The point defect Pd_Mo in 3R-MoS2 was studied in r²SCAN+rVV10, where its nearest-neighbour Pd–S distance, charge state -1 equals 2.32 Å and its magnitude of the Pd displacement from its lattice site for defect charge -1 equals 0.60 Å.